r2SCAN predicts that Ba₃Nb₄O₁₂ in Im-3m has a plasma frequency ωp of 3.57 eV, a root-mean-square Fermi velocity of 5.84 ×10⁵ m/s and a ρ·λ of 22.7 ×10⁻¹⁶ Ω m².